With r2SCAN+rVV10, we obtain for Sc4Sb3Te [Cmmm] a modulus of rigidity of 44 GPa and an elastic modulus of 110 GPa. With r2SCAN+U, we obtain for Fe4WO9 [P-1] a modulus of rigidity of 90 GPa and an elastic modulus of 232 GPa. Calculations on LiCuO2 [C2/m, no. 12] with r2SCAN+U+rVV10 yield a modulus of rigidity of 53 GPa and an elastic modulus of 134 GPa. Calculations on InGeSiP [Pmm2, no. 25] with r2SCAN+rVV10 yield a modulus of rigidity of 46 GPa and an elastic modulus of 114 GPa.